First-principles data

Within GGA-PBE, Cu4Hf3O8 (R-3m) is found to have a calculated minimum direct band gap of 1.97 eV. Within r2SCANh, MnTcO3 (R-3) is found to have a calculated minimum direct band gap of 2.45 eV and a ρ_calc of 5.96 g/cc. Within HSE06, tialite (aluminum titanate) is found to have a calculated minimum direct band gap of 5.01 eV. HgC2H6 (P2_1/c, monoclinic) was studied in HSE06, where its calculated minimum direct band gap equals 5.17 eV. Within HSE06, NaBaSb (Pnma, orthorhombic) is found to have a calculated minimum direct band gap of 1.44 eV. Within HSE06, Pb2TeCl2 (P-3m1, trigonal) is found to have a calculated minimum direct band gap of 1.99 eV. rhodochrosite (MnCO3) (R-3c) was studied in r2SCAN+U, where its calculated minimum direct band gap equals 4.54 eV. Within HSE06+D3, RbBi (P2_12_12_1, orthorhombic) is found to have a calculated minimum direct band gap of 0.98 eV, a ρ_calc of 5.95 g/cc and an energy relative to competing phases of -20 meV atom⁻¹. In experiments on YCuOSe (P4/nmm), the optical gap is 2.58 eV (polycrystal, bulk). Within r2SCANh, YCuOSe (P4/nmm, tetragonal) is found to have a calculated minimum direct band gap of 2.45 eV, a ρ_calc of 6.28 g/cc and an energy relative to competing phases of -10 meV atom⁻¹. Pr3CBr5 (P-1, triclinic) was studied in HSE06 (remark: 4f levels left out), where its calculated minimum direct band gap equals 0.93 eV. KLi6AsS2 (R-3m, rhombohedral) was studied in HSE06, where its calculated minimum direct band gap equals 2.67 eV. LuHO (P4/nmm) was studied in HSE06, where its calculated minimum direct band gap equals 3.22 eV. Within HSE06, double perovskite LiBa2ReO6 (Fm-3m) is found to have a calculated minimum direct band gap of 3.30 eV. Within r²SCAN, K2Mg(CO3)2 (R-3m) (no spin) is found to have a calculated minimum direct band gap of 4.90 eV. Within GGA-PBE, VP2O7 (P2_1/m, monoclinic) is found to have a calculated minimum direct band gap of 0.18 eV. Within HSE06, RbErO2 (R-3m, rhombohedral) (remark: 4f levels left out) is found to have a calculated minimum direct band gap of 5.31 eV.